Formula; Symmetry; Theory; Result
caesium hexachloroniobate(V); C2/c, No. 15; r2SCAN+rVV10; "5p orbital population per Cs atom (occupied states) 6.0; centre of gravity of the occupied Cs 5p states with respect to the top of the valence band -5.73 eV; 4d orbital population per Nb atom (occupied states) 3.4; 3p orbital population per Cl atom (occupied states) 5.4; centre of gravity of the occupied Cl 3p states with respect to the top of the valence band -1.43 eV"
intermetallic CaCo3; R-3m, No. 166; r²SCAN; "shortest Co–Co distance 2.38 Å; shortest Ca–Co bond length 2.96 Å"
Sr2InGe; Amm2; r²SCAN; "elastic stiffness constant C11 80.1 GPa; elastic stiffness constant C12 19.4 GPa; elastic stiffness constant C13 19.0 GPa; elastic stiffness constant C22 66.5 GPa; elastic stiffness constant C23 16.7 GPa; elastic stiffness constant C33 69.8 GPa"
Ce5B2N6; C2/m, No. 12; r²SCAN; "shortest B–N bond length 1.48 Å; shortest Ce–N bond length 2.38 Å"
intermetallic PdPt3Zn4; I4/mmm, No. 139; r²SCAN; "mean Bader charge on palladium atoms -0.34 e; mean Bader charge on platinum atoms -0.72 e; mean Bader charge on zinc atoms 0.63 e"
Cs2AmO2Cl4; C2/m, No. 12; HSE06; theoretical minimum direct band gap 2.25 eV
C9H13ClNO2P; P-1, No. 2; r2SCAN+rVV10; "E above hull 168 meV/atom; atomization energy per atom 4.59 eV per atom; mass per unit volume 1.45 g/cc"
PbAsO2F; Cmcm; r²SCAN; V/N 15.2 Å³/atom
MgHfRh2Ga2; P-3m1; r²SCAN; "ε′(633 nm) -3.6; ε2 at 633 nm 16"
NiPS; P21/c; r²SCAN; DOS at EF 0.42 per eV per atom
intermetallic V6W5Cr; Immm, No. 71; r²SCAN; "elastic stiffness constant C11 317 GPa; elastic stiffness constant C12 157 GPa; elastic stiffness constant C13 197 GPa; elastic stiffness constant C22 372 GPa; elastic stiffness constant C23 148 GPa; elastic stiffness constant C33 315 GPa"
intermetallic HfTi6Bi; Amm2, No. 38; r²SCAN; "5d orbital population per Hf atom (occupied states) 3.2; occupied Hf 5d band centre relative to EF -1.39 eV; 3d orbital population per Ti atom (occupied states) 2.9; occupied Ti 3d band centre relative to EF -1.11 eV; 6s orbital population per Bi atom (occupied states) 1.6; occupied Bi 6s band centre relative to EF -11.91 eV"